Formula; Symmetry; System; Functional; Peak figure of merit with electrons at 600 K for the lattice scaled from 300 K
HgCd3Se8; R-3; temperature: 600, bands: hse06, carriers: electrons, doping: 19; derived from AMSET without the carriers' screening of phonons (r2SCAN's bands fitted to HSE06's, with spin-orbit coupling), and from the phonons' Boltzmann equation (r2SCAN+rVV10); 0.88
sulvanite-type copper vanadium telluride; -; temperature: 300; derived from AMSET without the carriers' screening of phonons (r2SCAN's bands fitted to HSE06's, with spin-orbit coupling), and from the phonons' Boltzmann equation (r2SCAN); 0.67